MnCu₃Al₆ in P3m1, trigonal, (112̄0) slab, thickness t = 6.1 Å by HSE (remark: doubtful: it includes the strain energy of another functional's geometry) → E_surf 1.08 J/m²
HfPdCu in I4mm, tetragonal, (110) slab, thickness t = 14.3 Å by BLYP (remark: doubtful: it includes the strain energy of another functional's geometry) → E_surf 1.29 J/m²
TiMnSb in P4/nmm, (001) surface, 18.1 Å film by PET-OMat-S (machine-learned potential) → E_surf 0.38 J/m²
YCoAl₂ in Cmcm, orthorhombic, (001) slab, thickness t = 3.5 Å by r²SCAN → E_surf 1.76 J/m²
CsRbH2Cl4 in I422, (100) surface, 10.7 Å film by r²SCAN+SOC (remark: doubtful: it includes the strain energy of another functional's geometry) → E_surf 0.12 J/m²
Mg₂NiSi in P6₃/mmc, hexagonal, (101̄0) slab, thickness t = 10.6 Å by r²SCAN+rVV10 (remark: doubtful: it includes the strain energy of another functional's geometry) → E_surf 1.64 J/m²
Heusler YCu2In in Fm-3m, (110) surface, 4.6 Å film by HISS (remark: doubtful: it includes the strain energy of another functional's geometry) → E_surf 1.27 J/m²
Ba₂Au₂Sn in Immm, orthorhombic, (100) slab, thickness t = 7.1 Å by HSEsol (remark: doubtful: it includes the strain energy of another functional's geometry) → E_surf 0.65 J/m²
USeTe in Pnma, orthorhombic, (110) slab, thickness t = 5.5 Å by GGA-PBEsol → E_surf 0.65 J/m²
BaCu₂Al in R3̄m, rhombohedral, (101̄0) slab, thickness t = 3.7 Å by GGA-PBEsol → E_surf 1.11 J/m²
SrMgNiGa in R3m, rhombohedral, (112̄0) slab, thickness t = 8.5 Å by MS-PBEl (remark: doubtful: it includes the strain energy of another functional's geometry) → E_surf 0.85 J/m²
La₂ZnIn in P4/mmm, tetragonal, (110) slab, thickness t = 13.3 Å by GGA-PBEsol → E_surf 0.90 J/m²
FeCo4Pt in P6/mmm, (10-10) surface, 6.9 Å film by MACE-MPA-0 (machine-learned potential) → E_surf 2.18 J/m²
ScIn₂AlN₄ in R3m, rhombohedral, (112̄0) slab, thickness t = 6.3 Å by r²SCAN → E_surf 1.97 J/m²
Ta₂VFe in Fm3̄m, cubic, (110) slab, thickness t = 10.8 Å by r²SCAN → E_surf 2.83 J/m²
La₃In₂Ga₂ in C2/m, monoclinic, (010) slab, thickness t = 6.2 Å by GGA-PBEsol → E_surf 1.02 J/m²